Calculated properties

[HSE06 on r2SCAN geometries] amorphous InGaZnO4 (cooled at 3 K/ps), Ga atom (bonded to 5 O; 3.24 Å from the defect) at interstitial H (charge -1; as a hydroxyl; nearest metals Ga at 2.4 Å, Ga at 2.4 Å, Zn at 2.5 Å, In at 3.1 Å and In at 3.2 Å) (remark: such values missed their lab check; a learned potential made the glass; metals trap two of the electrons, and in HSE06 such forms are almost never as stable as charge +1; includes a lasting rearrangement of the glass): quadrupole coupling C_Q of ⁷¹Ga = 20.9 MHz